Computed values

At the rev-vdW-DF2//r²SCAN+rVV10 level, Ge2H6 adsorbed on hydrogen-passivated Si0.5Ge0.5(100)-(2×1) surface with a single H on every dimer atom (surface cell area 1.22 nm²) (remark: not checked against measurements; one random arrangement of the alloy) shows a ΔE_ads for the molecularly adsorbed state (negative = stable) of -0.34 eV.

According to r²SCAN+rVV10, HfCl4 adsorbed on a full inhibitor layer of butanethiol (bound by BuSH + OH* → C4H9S* + H2O; 2.7 per nm²) on a-TiO2 with an OH site density of 4.1 sites/nm² (surface cell area 1.46 nm²) (remark: not checked against measurements; one patch of a glass that a learned potential made) has a ΔE_ads for the molecularly adsorbed state (negative = stable) of -2.03 eV.